Computed values

Crystal	Space group	Case	Functional	Remark	Energy of formation [eV]
Zr4CO	Pnc2	neutral O vacancy, 24-atom cell, from the pure elements	MS-PBEl	doubtful: it includes the strain energy of another functional's geometry	5.57